First-principles data

orthorhombic Ti₂CSi in Pmn2₁, (100) face, 6.0 Å thick | PBE | E_vac − EF 3.89 eV
Bi2OS2, Sn substituting for Bi (4-fold site) in a sheet, 1 in 8 | PBEsol (remark: doubtful) | net spin magnetization integrated over the cell 0.124 μB | maximum local spin moment 0.039 μB
orthorhombic Li₄C₂P₃N in Amm2 | HSE06@PBE | computed energy band gap 0.96 eV
rhombohedral Hf₃Si₃N₈ in R3, neutral silicon monovacancy (VSi), 28-atom simulation cell | WC | net spin magnetization integrated over the cell 2 μB | maximum local spin moment 0.487 μB